DFT results

[r2SCAN] ZnAlB [P3̄m1, #164]: permittivity at 633 nm (ε1) = -23, permittivity at 633 nm (ε2) = 25
[r2SCAN+rVV10] Na2TlNpCl6 [R3]: site moments (Np) = 3.69 μB
[r2SCAN] Sr2N2Cl [C2/c]: distance to the next valence band of its spin = 0.00 eV
[r2SCAN] Sc₆CoGa₂ [P6̄2m, #189]: bulk modulus = 77 GPa
[r2SCAN+rVV10] K₂Hf(OH)₆ [R3̄, #148]: mean electron effective mass = 0.48 electron masses
[r2SCAN+rVV10] C8H6F3IO6S [P-1]: hole mass (along a) = 3.5 m_e, hole mass (at 2° from b) = 15 m_e
[r2SCAN] ScMgPdSn [F-43m]: plasma frequency = 5.01 eV, rms Fermi velocity = 7.45 ×10⁵ m/s, resistivity times mean free path = 14.7 ×10⁻¹⁶ Ω m²
[r2SCAN] La₃BiO₆ [R3̄, #148]: bulk over shear modulus = 2.94, longitudinal sound speed = 5.13 km/s, transverse sound speed = 2.48 km/s, mean sound speed = 2.79 km/s, Debye temperature = 316 K, minimum lattice thermal conductivity = 0.81 W/(m K)
[r2SCAN] Sc₂HfCo₅B₂ [P4/mbm, #127]: states at Fermi level with spin-orbit coupling = 0.21 per eV per atom, cohesive energy with spin-orbit coupling = 5.41 eV/atom
[r2SCAN] ScMg₃Pt₃ [Cmmm, #65]: states at Fermi level with spin-orbit coupling = 0.33 per eV per atom, cohesive energy with spin-orbit coupling = 4.36 eV/atom
[r2SCAN+U] Ba4SrFe5O15 [P4/mmm]: mean Bader basin volume (Ba) = 19.8 Å³, mean Bader basin volume (Sr) = 15.2 Å³, mean Bader basin volume (Fe) = 7.1 Å³, mean Bader basin volume (O) = 11.8 Å³
[r2SCAN] RhPt₃ [Cmmm, #65]: volume = 15.0 Å³ per atom
[r2SCAN] Na₅US₅ [C2/m, #12]: electron density of states mass = 8.9 m_e, effective density of conduction states at 300 K = 6.7e+20 per cm³, distance to the next conduction band of its spin = 0.05 eV, hole density of states mass = 27 m_e, effective density of valence states at 300 K = 3.5e+21 per cm³, distance to the next valence band of its spin = 0.37 eV
[r2SCAN] Nb₂Mn₃Si [P6₃/mmc, #194]: mean Bader charge (Nb) = 0.83 e, mean Bader charge (Mn) = -0.26 e, mean Bader charge (Si) = -0.87 e
[r2SCAN] Ag₆AuS₄ [Cm, #8]: formation energy = -0.07 eV per atom
[r2SCAN] LaY₆Sc [P4/mmm, #123]: largest spin moment within a sphere = 0.81 μB